DFT results

monoclinic In8PAs3Sb4 (Pm, no. 6), neutral vacant antimony site (site 4 of 4), 32 atoms per supercell by r2SCAN (remark: doubtful) → net μ_spin per cell 0.407 μ_B, maximum local spin moment 0.047 μ_B
rhombohedral GeBi2Se4 (R3m, no. 160), ultrathin sheet, 1-layer-thick film by rev-vdW-DF2 (remark: doubtful) → workfunction 5.07 eV
tetragonal Ta4CuTe4Se4 (I-4m2, no. 119) by AM05 → DOS near EF (about ±0.4 eV) 0.669 states/eV per atom
rhombohedral Cr2Pd2C (R-3m, no. 166) by HSEsol → DOS near EF (about ±0.2 eV) 0.676 states/eV per atom
hexagonal Fe3Pt (P63/mmc, no. 194) by SevenNet-0 (machine-learned potential) → G_VRH 26.80 GPa, E_Hill 75.77 GPa, elastic constant C11 184.8 GPa, elastic constant C12 134.8 GPa, elastic constant C13 109.0 GPa, elastic constant C33 244.4 GPa
monoclinic Sb3AsS6 (P21/m, no. 11) by HSEsol → theoretical energy gap 0.67 eV
KHfO3 (C2/c), (010) surface, 11.4 Å film by HSE12s → theoretical energy gap 1.07 eV
RbMgCl3 (P63/mmc), neutral Rb vacancy (site 2 of 2), 40-atom cell by PBEsol (remark: doubtful: the moment doesn't fit the electron count, so bands are partly filled on this k-mesh) → net μ_spin per cell 0.843 μ_B, maximum local spin moment 0.133 μ_B
rhombohedral MoAl5 (R-3c, no. 167), mercury incorporated on the aluminum sublattice (next to 9 Al and 3 Mo), 1/40 substitution by HSE06 → substitutional energy 1.13 eV
trigonal Li2ThBr6 (P-31m, no. 162) by r2SCAN+rVV10+SOC → formation enthalpy -2.06 eV/atom
SrScAg2 (P4/mmm) by r2SCAN → lattice parameter a 3.596 Å, c 7.482 Å
monoclinic ZrTiSe4 (P2/m, no. 10) by rVV10 → DOS near EF (about ±0.4 eV) 0.303 states/eV per atom
rhombohedral AgBS2 (R3c, no. 161), potassium incorporated on the silver sublattice, 1/6 substitution by mBEEF → median ħω of optical transitions 6.595 eV
rhombohedral MnHfF6 (R-3, no. 148), (10-10) facet, slab thickness = 6.7 Å by PBEsol+U → maximum local spin moment 4.737 μ_B
Hf3RuZn2, (110) film, about 9 Å thick, with Co for the outermost Ru by HSE06 → workfunction 4.34 eV
trigonal Sr6PdNi (P-31c, no. 163), neutral vacant strontium site, 32-atom supercell, referenced to the pure elements by MACE-MPA-0 (machine-learned potential) → formation enthalpy 1.65 eV